Within r2SCAN with spin–orbit coupling, Pt₂CrTa in P4/mmm is found to have a magneto-crystalline anisotropy energy density K_MCA of 1.60 MJ/m³, a MAE of 0.60 meV per magnetic atom, a μ₀H_K of 9.0 T, a magnetic hardness parameter κ of 3.16 and an upper bound on (BH)_max of 40 kJ/m³.

Within r2SCAN with spin–orbit coupling, MnCePb₂O₆ in C2/m is found to have a magneto-crystalline anisotropy energy density K_MCA of 0.0048 MJ/m³ and a MAE of 0.0041 meV per magnetic atom.